DFT results

N<sub>2</sub>H<sub>4</sub>/Ti(0001), clean surface (coverage 0.84 per nm², intact) was studied in RPBE (remark: the slab's magnetism is unchecked; at best metastable, as a reacted form is lower in r2SCAN+rVV10), where its shortest bond from adsorbate N to surface Ti equals 2.34 Å.

Within r2SCAN+rVV10, Sn(NMe2)4 adsorbed on bare rutile TiO2(110) (coverage 0.87 per nm², intact) (remark: at best metastable, as a reacted form is lower in r2SCAN+rVV10) is found to have a shortest bond from adsorbate N to surface Ti of 2.37 Å, a largest change in Sn-N bond length on adsorption of 0.126 Å, a largest change in C-N bond length on adsorption of 0.032 Å and a largest change in C-H bond length on adsorption of -0.011 Å.